First-principles data

rhombohedral ZnCuPdLa in #160 (biaxially strained by -1.5% in the (0001) plane, cell otherwise fixed) was studied in r2SCAN meta-GGA, where its nearest-neighbor distance averaged over all atoms equals 2.645 Å, its shortest Pd–X distance (X in the first shell) equals 2.563 Å and its longest Pd bond length in the first coordination shell equals 3.090 Å.